amorphous SiO2 with 4.1 OH per nm², etch step (*O)3Si(OH) + HF(g) + H2O(g) → (*O)3SiF + H2O(g) + H2O(g) (HF replacing OH, with H2O as the proton's relay), at a site where one Si atom starts bonded to O at 1.59, O at 1.61, O at 1.64, O at 1.65 Å, 1.45 nm² cell by ωB97M-V//r2SCAN+rVV10 (remark: not checked against measurements; one patch of a glass that a learned potential made; one site of one small amorphous model; the surface is metastable, as it has a lower form) => E_coads of both molecules before reaction (negative if bound) -1.21 eV, energy of the separated products relative to the separated reactants -0.28 eV, reaction energy from the separated reactants to the adsorbed products, before desorption -0.92 eV, energy change on desorption of both gaseous products 0.64 eV